We ran r2SCAN on HfZrIr2Co2In2 (P-4m2) (remark: without LO-TO splitting) and found that its maximum zone-center phonon frequency (no LO-TO splitting) is 223 cm-1.
We ran r2SCAN on NaBaCdSb (sodium barium cadmium antimonide) (No. 129) (remark: without LO-TO splitting) and found that its maximum zone-center phonon frequency (no LO-TO splitting) is 134 cm-1.
When LiAgSi2 (P-6m2) is calculated with PBEsol (remark: without LO-TO splitting), the maximum zone-center phonon frequency (no LO-TO splitting) is 651 cm-1.
We ran PBEsol on HfMn2P2 (hafnium manganese phosphide) (No. 139) (remark: without LO-TO splitting) and found that its maximum zone-center phonon frequency (no LO-TO splitting) is 466 cm-1.
When Ta3NbO5 (tantalum niobium oxide) (No. 8) is calculated with MACE-MPA-0 (machine-learned potential) (remark: doubtful: it relaxed to a cell whose proportions differ from the given one's by over 8%; without LO-TO splitting), the maximum zone-center phonon frequency (no LO-TO splitting) is 562 cm-1.
When the Ru-Co-Al compound Ru2CoAl4 (No. 123) is calculated with PBEsol (remark: without LO-TO splitting), the maximum zone-center phonon frequency (no LO-TO splitting) is 377 cm-1.
When the Fe-Co-Al compound Fe2Co2Al (No. 166) is calculated with r2SCAN (remark: without LO-TO splitting), the maximum zone-center phonon frequency (no LO-TO splitting) is 358 cm-1.
When wurtzite aluminium phosphide (No. 186) (biaxial ε_∥ = -0.75%, (0001) plane) is calculated with LDA (remark: without LO-TO splitting), the maximum zone-center phonon frequency (no LO-TO splitting) is 445 cm-1.
We ran EAM (force field) on the Co-Ni-Ag compound Co4Ni3Ag (No. 10) (remark: without LO-TO splitting) and found that its maximum zone-center phonon frequency (no LO-TO splitting) is 305 cm-1.
When Hf4Ni4TlInSb2 (No. 82) is calculated with PET-OMat-S+D3(BJ) (machine-learned potential) (remark: without LO-TO splitting), the maximum zone-center phonon frequency (no LO-TO splitting) is 240 cm-1.
We ran PET-OMat-S (machine-learned potential) on V2Sb (vanadium antimonide) (No. 139) (remark: without LO-TO splitting) and found that its maximum zone-center phonon frequency (no LO-TO splitting) is 257 cm-1.
We ran PET-OMAD-S (machine-learned potential) on Ca2SnSiP4 (No. 82) (remark: without LO-TO splitting) and found that its maximum zone-center phonon frequency (no LO-TO splitting) is 492 cm-1.
When the Ta-Ag-Al compound TaAg2Al5 (No. 139) is calculated with HSE06 (remark: without LO-TO splitting), the maximum zone-center phonon frequency (no LO-TO splitting) is 351 cm-1.
When the Cr-Ir-Ga compound CrIrGa (No. 156) is calculated with PBEsol (remark: doubtful; without LO-TO splitting), the maximum zone-center phonon frequency (no LO-TO splitting) is 265 cm-1.
We ran MACE-MPA-0 (machine-learned potential) on CuSbSe (Pmn21) (remark: without LO-TO splitting) and found that its maximum zone-center phonon frequency (no LO-TO splitting) is 175 cm-1.
When Cu3In2Sn3 (R-3m) is calculated with LDA (remark: without LO-TO splitting), the maximum zone-center phonon frequency (no LO-TO splitting) is 244 cm-1.